Computed values

r2SCAN+rVV10 run on defect chalcopyrite cadmium indium telluride(100) surface (space group I4̄) finished: surface energy = 0.5 J/m2